First-principles data

orthorhombic BaPbAl₄O₈ (Imm2, No. 44) by r2SCAN shifted to the HSE06 gap + spin-orbit coupling => refractive index n along [100] at λ = 589 nm 1.84, index of refraction for b-polarized light (589 nm) 1.84, index of refraction along c at a wavelength of 589 nm 1.85
AgCN (R3m) by r2SCAN+rVV10 shifted to the HSE06 gap => RI at 589 nm (polarization ⊥ c) 1.83, index of refraction along c at a wavelength of 589 nm 2.20 [experiment: refractive index 1.685 (trigonal, at 589 nm, in the basal plane), refractive index 1.94 (trigonal, at 589 nm, along c)]
rhombohedral BaMgBe₂Cl₈ (R3̄, No. 148) by r2SCAN shifted to the HSE06 gap => RI at 589 nm (polarization ⊥ c) 1.78, index of refraction along c at a wavelength of 589 nm 1.77
monoclinic K₃Ac₂ScS₆ (C2/m, No. 12) by r2SCAN+rVV10 shifted to the HSE06 gap => refractive index at 589 nm normal to the ab plane 2.14, index of refraction for b-polarized light (589 nm) 2.27, refractive index n along [100] at λ = 589 nm 2.28
triclinic Co₂MnPaO₆ (P1, No. 1) by r2SCAN+U shifted to the HSE06 gap => refractive index for 589 nm light polarised at an angle of 33° to the b-axis 2.16, n (λ = 589 nm, E at 19° to c) 2.31, index of refraction at 589 nm along a principal axis tilted 53° from a 2.35
tetragonal FeGa₂S₄ (iron thiogallate) (I4̄2m, No. 121) by r2SCAN shifted to the HSE06 gap => RI at 589 nm (polarization ⊥ c) 2.34, index of refraction along c at a wavelength of 589 nm 2.40
triclinic MnH₁₀C₈O₁₂ (P1̄, No. 2) by r2SCAN+U+rVV10 shifted to the HSE06 gap => refractive index for 589 nm light polarised at an angle of 42° to the b-axis 1.47, n (λ = 589 nm, E at 27° to c) 1.96, refractive index for 589 nm light polarised at an angle of 54° to the b-axis 2.00
chalcopyrite silver aluminium sulfide (I4̄2d, No. 122) by r2SCAN shifted to the HSE06 gap => RI at 589 nm (polarization ⊥ c) 2.38, index of refraction along c at a wavelength of 589 nm 2.32 [experiment: refractive index 2.3 (chalcopyrite)]
orthorhombic Ba₂ScGaSe₅ (Cmc2₁, No. 36) by r2SCAN+rVV10 shifted to the HSE06 gap => refractive index n along [100] at λ = 589 nm 2.83, index of refraction for b-polarized light (589 nm) 2.70, index of refraction along c at a wavelength of 589 nm 2.73
orthorhombic Sr₄AlTaO₈ (Cmmm, No. 65) by r2SCAN shifted to the HSE06 gap => refractive index n along [100] at λ = 589 nm 1.96, index of refraction for b-polarized light (589 nm) 1.94, index of refraction along c at a wavelength of 589 nm 1.95
tetragonal Ba₂SrZr₂O₇ (I4/mmm, No. 139) by r2SCAN shifted to the HSE06 gap => RI at 589 nm (polarization ⊥ c) 2.00, index of refraction along c at a wavelength of 589 nm 2.04
triclinic Ba₆Co₂₅S₂₇ (P1̄, No. 2) by r2SCAN shifted to the HSE06 gap => index of refraction at 589 nm along a principal axis tilted 25° from a 2.87, refractive index for 589 nm light polarised at an angle of 9° to the b-axis 3.26, n (λ = 589 nm, E at 24° to c) 3.27